| compound | system | functional | remark | result |
|---|---|---|---|---|
| (101) surface of α-cristobalite SiO2 with 4.9 Q³ silanols per nm² | reaction O-SiH2(NEt2)* + H → O-SiH2(NEtCHMe)* + H2 (hydrogen abstraction by a radical; following O-H* + SiH2(NEt2)2 → O-SiH2(NEt2)* + HNEt2; the grafted Si is bonded to one O of the surface), cell area 1.63 nm² | HSE06-D3(BJ)//r2SCAN+rVV10 with a CCSD(T) cluster correction | not checked against measurements; no other adsorption site was searched | binding energy of the reactant to the surface (negative if bound) 0.14 eV |
| 4H-SiC(0001), otherwise H-terminated | reaction H(g) + F* → HF(g) (abstraction by a radical) at a surface Si atom, H bonded to a neighbouring Si, A = 0.98 nm² per cell | HSE06-D3(BJ)//r2SCAN+rVV10 with a CCSD(T) cluster correction | not checked against measurements | E_ads of the unreacted molecule (negative = bound) -0.02 eV; reaction energy from separated reactants to separated products 0.73 eV; reaction energy to the adsorbed product state, referenced to the separated reactants, before desorption 0.65 eV; ΔE_des of the gaseous product 0.09 eV |
| ZnF2(110) slab | ligand transfer F* + Si(CH3)4 → CH3* + SiF(CH3)3, which hands CH3 to a top Zn atom (originally bonded to 5 F), 1.65 nm² supercell | r2SCAN+rVV10 | not checked against measurements | adsorption energy E_ads prior to reaction, with negative values for exothermic adsorption -1.01 eV; reaction energy from the separated reactants to the separated products 0.58 eV; reaction energy to the adsorbed products, referenced to the separated reactants, excluding desorption -0.56 eV; energy change on desorption of the gaseous product 1.14 eV |
| Si(111) with every top Si atom bearing a single H | etch step (*Si)GeH(OH)2 + HF(g) → *SiH + GeHF(OH)2(g) (HF breaking the last Ge-Si back bond), 1.15 nm² supercell | ωB97M-V//r2SCAN+rVV10 | not checked against measurements | adsorption energy E_ads prior to reaction, with negative values for exothermic adsorption -0.49 eV; reaction energy from the separated reactants to the separated products -0.24 eV; reaction energy to the adsorbed products, referenced to the separated reactants, excluding desorption -0.51 eV; energy change on desorption of the gaseous product 0.26 eV |
| Ge(100)-(2×1), with one H on each dimer atom | etch step (*Ge)2(*GeH)GeH + CF2(g) → (*Ge)(*GeH)GeH-CF2-*Ge (CF2 inserting into the Ge-Ge back bond), 1.28 nm² cell | HSE06-D3(BJ)//r2SCAN+rVV10 | not checked against measurements | adsorption energy ΔE_ads of the unreacted species (more negative = more strongly bound) -0.18 eV; energy change on forming the product from the separated reactants -1.40 eV |
| clean Si(001)-2×1, with its top two layers of Ge | reaction Si2H6(g) → Si2H5* + H* (dissociative adsorption) at the two atoms of one dimer (bare Ge and bare Ge), 2.36 nm² cell | RPBE//r2SCAN+rVV10 | not checked against measurements | E_ads of the unreacted molecule (negative = bound) 0.23 eV; E(product) − E(separated reactants) -0.66 eV |
| AlN(10-10) clean surface | reaction SiH4(g) → SiH3* + H* (dissociative adsorption; SiH3 goes to the Al atom and H to the N atom) at two top atoms that surface each other across a trough (bare Al and bare N), 1.23 nm² supercell | rev-vdW-DF2//r2SCAN+rVV10 | not checked against measurements | E_ads of the unreacted molecule (negative = bound) -0.48 eV; E(product) − E(separated reactants) -1.46 eV |
| OH-terminated anatase TiO2(001) with 4.7 terminal OH groups per nm² | reaction O-H* + SiCl4 → O-SiCl3* + HCl (first ligand exchange), 1.28 nm² supercell | rev-vdW-DF2//r2SCAN+rVV10 | not checked against measurements; a more strongly bound state lies off this path | E_ads of the unreacted molecule (negative = bound) -0.39 eV |
| clean In2O3(111) slab with the bixbyite structure | ligand transfer O* + BBr3 → O-BBr2* + Br*, which hands Br to a top In atom (originally bonded to 5 O), 1.78 nm² supercell | HSE06-D3(BJ)//r2SCAN+rVV10 | not checked against measurements | adsorption energy E_ads prior to reaction, with negative values for exothermic adsorption -3.12 eV |
| clean (0001) surface of Ru | reaction Hf(NMe2)4 → Hf(NMe2)3* + NMe2* (dissociative adsorption), 1.01 nm² supercell | rev-vdW-DF2//r2SCAN+rVV10 | not checked against measurements | E_ads of the unreacted molecule (negative = bound) -3.24 eV; E(product) − E(separated reactants) -2.70 eV; energy of the product at the best site found, relative to the separated reactants -3.35 eV |
| adsorbate-free Ir(111) | etch step HF(g) → F (on 1 Ir) + H (on 1 Ir) (HF breaking its H-F bond), 1.02 nm² supercell | r2SCAN+rVV10 | not checked against measurements | adsorption energy E_ads prior to reaction, with negative values for exothermic adsorption -0.23 eV; energy of the product relative to the separated reactants -0.31 eV |
| hydroxylated monoclinic ZrO2(-111), with 4.5 bridging OH per nm² | reaction O-Hf(C5H5)(NMe2)2* + H2O → O-Hf(C5H5)(NMe2)(OH)* + HNMe2 (co-reactant's ligand exchange; following O-H* + HfCp(NMe2)3 → O-Hf(C5H5)(NMe2)2* + HNMe2; the grafted Hf is bonded to two O of the surface), 1.33 nm² cell | HSE06-D3(BJ)//r2SCAN+rVV10 | not checked against measurements | E_ads of the unreacted molecule (negative = bound) -1.23 eV; reaction energy from separated reactants to separated products -0.41 eV; E(separated products, best site found) − E(separated reactants) -1.53 eV; reaction energy to the adsorbed product state, referenced to the separated reactants, before desorption -1.34 eV; ΔE_des of the gaseous product 0.93 eV |
| amorphous Al2O3 with 7.2 OH groups per square nanometer | reaction O-H* + SiMe3(NMe2) → O-SiMe3* + HNMe2 (first ligand exchange), 1.11 nm² supercell | rev-vdW-DF2//r2SCAN+rVV10 | not checked against measurements; one patch of a glass that a learned potential made | E_ads of the unreacted molecule (negative = bound) -1.01 eV; reaction energy from separated reactants to separated products -0.95 eV; E(separated products, best site found) − E(separated reactants) -1.00 eV; reaction energy to the adsorbed product state, referenced to the separated reactants, before desorption -1.58 eV; ΔE_des of the gaseous product 0.63 eV |
| H-terminated Ge(001)-(2×1) except at the reaction site | reaction SiH2Cl2(g) → SiH2Cl* + Cl* (dissociative adsorption; SiH2Cl goes to the Ge atom and Cl to the Sn atom) at the two atoms of one dimer (bare Ge and bare Sn), 2.56 nm² supercell | r2SCAN+rVV10 | not checked against measurements | E_ads of the unreacted molecule (negative = bound) -0.44 eV; E(product) − E(separated reactants) -1.44 eV |
| GaN(10-10) clean surface | reaction Ga(CH3)3(g) → Ga(CH3)2* + CH3* (dissociative adsorption; Ga(CH3)2 goes to the N atom and CH3 to the Ga atom) at two bonded surface atoms (bare Ga and bare N), 1.32 nm² supercell | HSE06-D3(BJ)//r2SCAN+rVV10 | not checked against measurements | E_ads of the unreacted molecule (negative = bound) -1.79 eV; E(product) − E(separated reactants) -2.71 eV |
| hydroxylated wurtzite ZnO(10-10), with 3.0 terminal OH, 3.0 bridging OH and 3.0 H2O per nm² | reaction O-H* + TiCl4 → O-TiCl3* + HCl (first ligand exchange), 1.34 nm² cell | HSE06-D3(BJ)//r2SCAN+rVV10 | not checked against measurements; other bonds change too | E_ads of the unreacted molecule (negative = bound) -1.69 eV; reaction energy from separated reactants to separated products -1.10 eV; reaction energy to the adsorbed product state, referenced to the separated reactants, before desorption -1.55 eV; ΔE_des of the gaseous product 0.45 eV |
| LaF3(0001) | ligand transfer F* + Al(CH3)3 → CH3* + AlF(CH3)2, which hands CH3 to a top La atom (originally bonded to 9 F), 1.33 nm² cell | HSE06-D3(BJ)//r2SCAN+rVV10 | not checked against measurements | adsorption energy E_ads prior to reaction, with negative values for exothermic adsorption -1.60 eV; reaction energy to the adsorbed products, referenced to the separated reactants, excluding desorption -0.40 eV |
| bare W(110) | etch step SF6(g) → 3 F (each on 1 W) + SF3 (near the surface, with no covalent bond to it), where the SF3 is held as a cation (SF6 breaking its S-F bond), 1.13 nm² cell | r2SCAN+rVV10 | not checked against measurements | adsorption energy E_ads prior to reaction, with negative values for exothermic adsorption -0.28 eV; energy of the product relative to the separated reactants -4.28 eV |
| amorphous HfO2 with 6.7 F/nm² | ligand transfer F* + AlCl(CH3)2 → Cl* + AlF(CH3)2, which hands Cl to a top Hf atom (originally bonded to 5 F and 1 O), 1.19 nm² supercell | HSE06-D3(BJ)//r2SCAN+rVV10 | not checked against measurements; one patch of a glass that a learned potential made; the surface is metastable, as it has a lower form | adsorption energy E_ads prior to reaction, with negative values for exothermic adsorption -2.06 eV; reaction energy from the separated reactants to the separated products -0.01 eV; reaction energy to the adsorbed products, referenced to the separated reactants, excluding desorption -1.91 eV; energy change on desorption of the gaseous product 1.90 eV |
| β-Si3N4 (0001) surface with NH2 and NH densities of 6.0 and 6.0 nm⁻², respectively | reaction N-AlMe2* + NH3 → N-AlMe(NH2)* + CH4 (co-reactant's ligand exchange; following N-H* + AlMe3 → N-AlMe2* + CH4; the grafted Al is bonded to one N and two NH2 of the surface), 1.50 nm² supercell | RPBE//r2SCAN+rVV10 | not checked against measurements | E_ads of the unreacted molecule (negative = bound) -0.05 eV; reaction energy from separated reactants to separated products -0.82 eV; E(separated products, best site found) − E(separated reactants) -1.21 eV; reaction energy to the adsorbed product state, referenced to the separated reactants, before desorption -0.77 eV; ΔE_des of the gaseous product -0.05 eV |
| bare RuAl(110) surface | etch step CCl4(g) → CCl3 (on 1 Ru) + Cl (on 1 Ru), where the CCl3 is held only through its Cl, with no bond from its C to the surface (CCl4 breaking its C-Cl bond), 1.00 nm² supercell | rev-vdW-DF2//r2SCAN+rVV10 | not checked against measurements; its electronic state is in doubt; r2SCAN+rVV10's magnetism here may be an artefact | adsorption energy E_ads prior to reaction, with negative values for exothermic adsorption -1.26 eV |
| H-covered GaP(001)-2×2 | reaction Al(CH3)3(g) + H* → Al(CH3)2* + CH4(g) (exchange with a surface group; the molecule's C atom bonds to the surface group's H atom, and the rest of the molecule stays on the surface) at a surface P atom, one H on each dimer, 1.18 nm² cell | HSE06-D3(BJ)//r2SCAN+rVV10 | not checked against measurements | E_ads of the unreacted molecule (negative = bound) -1.23 eV; reaction energy from separated reactants to separated products -1.03 eV; reaction energy to the adsorbed product state, referenced to the separated reactants, before desorption -1.30 eV; ΔE_des of the gaseous product 0.27 eV |
| YF3(010) slab | ligand transfer F* + SiCl4 → Cl* + SiFCl3, which hands Cl to a top Y atom (originally bonded to 8 F), 1.66 nm² supercell | HSE06-D3(BJ)//r2SCAN+rVV10 | not checked against measurements | adsorption energy E_ads prior to reaction, with negative values for exothermic adsorption -0.60 eV; reaction energy from the separated reactants to the separated products -0.43 eV; reaction energy to the adsorbed products, referenced to the separated reactants, excluding desorption -1.00 eV; energy change on desorption of the gaseous product 0.57 eV |